Computed values

PBEsol predicts that IrPdGe₂ (space group Pmn2₁) has an elastic Debye temperature of 343.9 K.

N12 predicts that the (110) surface of Ir8Ni (space group I4/mmm) (11.4 Å film) has a surface energy of 3.07 J/m2.

rev-vdW-DF2 gives the point defect Au_Mo in TaMoN (space group P4/nmm) (1 in 8) (remark: doubtful: it includes the strain energy of another functional's geometry) a substitution energy of 2.20 eV.

r²SCAN+SOC gives the (100) surface of LaScP (space group I4/mmm) (8.3 Å film) a density of states within about 0.2 eV of the Fermi level of 1.151 states/eV per atom.

PBEsol predicts that Mo substituting for Hf in Hf2PdCu (space group P4/mmm) (1 in 16) has a substitution energy of 1.09 eV.

PBEsol+SOC predicts that UNi2Sn (space group Fm-3m) has a density of states within about 0.2 eV of the Fermi level of 1.389 states/eV per atom.

r²SCAN predicts that the La₂Cr₂CSi₂ (1 0 0) surface (space group I4/mmm) (6.0 Å film) (remark: doubtful) has a net moment of 0.51 μB/atom.

r²SCAN+SOC gives the point defect Cd_Ga in ZrNi₄Ga (space group F4̄3m) (1 in 4) a density of states within about 0.4 eV of the Fermi level of 0.772 states/eV per atom.

PBEsol gives a (001) surface slab of PtCu₂ (about 11 Å thick, with Ag for the outermost Cu) (remark: doubtful) a density of states within about 0.2 eV of the Fermi level of 0.467 states/eV per atom.

r²SCAN gives the (100) surface of La2Sc2Sb2P (space group I4/mmm) (12.0 Å film) a surface energy of 0.79 J/m2.

HSE06 predicts that the point defect V_Sb[0] (3-fold site) in KSb₂Se₄ (space group P1̄) (28-atom cell) has a calculated widest gap near the Fermi level of 1.296 eV and a calculated gap between filled and empty levels of 0.000 eV.

PBEsol gives the point defect Cd_Zr in Zr₄Co₇Ge₆ (space group Im3̄m) (1 in 8) a density of states within about 0.4 eV of the Fermi level of 0.503 states/eV per atom.

HSE06 predicts that the point defect Pᵢ[0] in ordered In₀.₅Ga₀.₂₅Al₀.₂₅P (space group Pm) (32-atom cell) has a calculated widest gap near the Fermi level of 1.325 eV and a calculated gap between filled and empty levels of 0.000 eV. As measured, undoped In0.5Ga0.25Al0.25P (alloy, F-43m) has a band gap of 2.25 eV (disordered alloy, at direct-indirect crossover composition).

MVS predicts that YHfN₂ (space group R3̄m) has a density of states within about 0.2 eV of the Fermi level of 0.207 states/eV per atom and a mean Fermi velocity of 9.357 10⁵ m/s.

HSE06 gives the point defect Ga_Si (6-fold site) in BaAu₆Si₈ (space group R3̄) (1 in 16) a density of states within about 0.4 eV of the Fermi level of 0.303 states/eV per atom.

r²SCAN gives the point defect Oᵢ[0] in Sr₂Au₂Al (space group Fdd2) (30-atom cell, from the pure elements) a defect formation energy of -5.03 eV.